Computed values

2H-MoSe2, molybdenum-site boron / r²SCAN+rVV10 (remark: this charge state isn't settled) / Bader charge of the B atom (defect charge 0): 0.78 e / Bader charge of the B atom (defect charge -1): 0.81 e
substitutional Al on the Hf site paired with one oxygen vacancy at the head-to-tail 90° (011) domain wall in Pca2₁ HfO2, a twin that exchanges b and c, by the operation (a,c,b), charge +1, defect at (0, 0, 0) and (0.25, -0.25, -0.25) of the non-polar parent's cell, 3-fold O site, one defect per 74 Å² of wall / r²SCAN+rVV10 (remark: not checked against measurements; the periodic cell distorts the wall's potential step; the wall slides freely from some places; uncorrected for its images' field, which can attract the wall) / binding energy to the wall (positive if they attract): 0.877 eV
monoclinic HfO2 (space group P21/c), Mo on Hf's site, charge -2, spin 1, about C1 symmetry, nucleus: O with 2 Hf at 1.98 to 2.07 Å and 1 Mo at 2.17 Å, 2.17 Å from the atom with the most spin / r²SCAN on HSE06 geometries (remark: this charge is never the stable one) / quadrupole coupling eQVzz/h of ¹⁷O: -1.69 MHz / net spin on the atom (in its Voronoi cell): 0.029 electrons
amorphous In-Zn oxide (In:Zn = 1:2), In atom (neighbours O at 2.08, 2.09, 2.17, 2.23 and 2.28 Å; nearest metal Zn at 3.08 Å; 2.8 Å from the defect) at interstitial H (charge 0; as H on metal; nearest metals Zn at 1.7 Å, Zn at 1.8 Å, In at 2.8 Å, Zn at 2.9 Å and Zn at 3.3 Å) / HSE06 on r²SCAN geometries (remark: a learned potential made the glass; the structure isn't a minimum in HSE06; this method's Ga and In couplings were 30 to 70% too small in two measured radicals; the isotropic part lacks core polarization; this form is never the stable one in HSE06) / isotropic ¹¹⁵In hyperfine coupling: -40.8 MHz / principal ¹¹⁵In hyperfine value (smallest in size): -39.8 MHz / principal ¹¹⁵In hyperfine value (middle in size): -40.6 MHz / principal ¹¹⁵In hyperfine value (largest in size): -41.9 MHz